4H-SiC (P63mc), O on C's site next to interstitial F, in its lowest form at each charge by HSE06 (remark: not checked against measurements) → relaxation volume (charge state +1, electron reservoir at the VBM) 9.5 Å3, relaxation volume (charge state +1, electron reservoir at the CBM) 9.9 Å3, strain derivative of the defect formation energy, dE_f/dε, for biaxial tension in the (001) plane, q = +1, EF at the VBM -267 meV/%, strain derivative of the defect formation energy for uniaxial stress along [100] (tensile strain positive), charge state +1, EF at the VBM, minimum over defect orientations -154 meV/%, max. dE_f/dε over orientations (uniaxial stress ∥ [100], tensile ε > 0, q = +1, EF = E_VBM) -8 meV/%
monoclinic HfO2 (P21/c), Ti on Hf's site next to interstitial O, in its lowest form at each charge by r2SCAN (remark: not checked against measurements) → relaxation volume (charge state -2, electron reservoir at the VBM) -2.3 Å3, relaxation volume (charge state -2, electron reservoir at the CBM) -4.0 Å3, strain derivative of the defect formation energy, dE_f/dε, for biaxial tension in the (001) plane, q = -2, EF at the VBM 97 meV/%, first derivative of the defect formation energy with respect to tensile strain, [100] uniaxial stress, q = -2, Fermi level pinned at the top of the valence band 20 meV/%